According to r²SCAN, ThSc₃Ru₄ (space group R3̄m) has an Im ε_inter at ħω = 0.5 eV of 32, an Im ε_inter at ħω = 0.75 eV of 43, an Im ε_inter at ħω = 1 eV of 54, an Im ε_inter at ħω = 1.25 eV of 51, an Im ε_inter at ħω = 1.5 eV of 28 and an Im ε_inter at ħω = 2 eV of 18.
According to r²SCAN, Li₁₅Au₄ (space group I4̄3d) has an Im ε_inter at ħω = 0.5 eV of 109, an Im ε_inter at ħω = 0.75 eV of 51, an Im ε_inter at ħω = 1 eV of 33, an Im ε_inter at ħω = 1.25 eV of 28, an Im ε_inter at ħω = 1.5 eV of 18 and an Im ε_inter at ħω = 2 eV of 8.0.
According to r²SCAN, Ag₃Zn₅ (space group Cmmm) has an Im ε_inter at ħω = 3 eV of 13 and an Im ε_inter at ħω = 5 eV of 2.6.
At the r²SCAN level, Ni₅Ge₃ (space group Cmmm) shows an Im ε_inter at ħω = 0.5 eV of 44, an Im ε_inter at ħω = 0.75 eV of 21, an Im ε_inter at ħω = 1 eV of 24, an Im ε_inter at ħω = 1.25 eV of 24, an Im ε_inter at ħω = 1.5 eV of 21 and an Im ε_inter at ħω = 2 eV of 16.
At the r²SCAN+rVV10 level, La₃Au₂As₄ (space group C2/m) shows an Im ε_inter at ħω = 3 eV of 13 and an Im ε_inter at ħω = 5 eV of 8.0.
At the r²SCAN level, Mg3Au13 (space group P4mm) shows an Im ε_inter at ħω = 3 eV of 8.4 and an Im ε_inter at ħω = 5 eV of 4.5.
At the r²SCAN level, CaCoGa₅ (space group P4/mmm) shows an Im ε_inter at ħω = 3 eV of 17 and an Im ε_inter at ħω = 5 eV of 5.7.
According to r²SCAN, La2CoGe (space group P21/m) has an Im ε_inter at ħω = 3 eV of 13 and an Im ε_inter at ħω = 5 eV of 7.0.